First-principles data

an unsaturated bond on a Ga atom bonded to three As atoms, close to the interface of Al2O3 on In0.5Ga0.5As(110) (1.2 Å into the In0.5Ga0.5As from interface 1, the upper (110) face of In0.5Ga0.5As against Al2O3, total charge +1, reaction: Ga-H + H on an anion → bare Ga + H2) was studied in r2SCAN meta-GGA (remark: one path at one site in one model; an end point may not be fully relaxed; not checked against measurements), where its initial-state energy relative to an isolated neutral dangling bond, gas-phase H2 and a hole at the valence-band maximum of In0.5Ga0.5As equals -1.39 eV and its transition-state energy relative to an isolated neutral dangling bond, gas-phase H2 and a hole at the valence-band maximum of In0.5Ga0.5As equals -0.22 eV.